First-principles data

NdRh2Si2 [I4/mmm] | r²SCAN | principal EFG component V$_{zz}$ at the Rh site -2.44 ×10²¹ V/m² | EFG asymmetry parameter η at the Rh site 0.00 | principal EFG component V$_{zz}$ at the Si site 1.57 ×10²¹ V/m² | EFG asymmetry parameter η at the Si site 0.00
KGaSb [Pmmn] | r2SCAN+rVV10 | principal EFG component V$_{zz}$ at the K site -0.59 ×10²¹ V/m² | EFG asymmetry parameter η at the K site 0.24 | magnitude of C$_Q$(K) 0.862 MHz | highest K NQR frequency 0.435 MHz | principal EFG component V$_{zz}$ at the Sb site -15.3 ×10²¹ V/m² | EFG asymmetry parameter η at the Sb site 0.14
IrZn6 [Fm-3m] | r²SCAN | principal EFG component V$_{zz}$ at the Ir site 0.00 ×10²¹ V/m² | principal EFG component V$_{zz}$ at the Zn site -7.46 ×10²¹ V/m² | EFG asymmetry parameter η at the Zn site 0.80 | magnitude of C$_Q$(Zn) 22.0 MHz | highest Zn NQR frequency 6.02 MHz
LaAg8In3 [P3m1] | r²SCAN | principal EFG component V$_{zz}$ at the La site -2.43 ×10²¹ V/m² | EFG asymmetry parameter η at the La site 0.00 | magnitude of C$_Q$(La) 12.1 MHz | highest La NQR frequency 2.60 MHz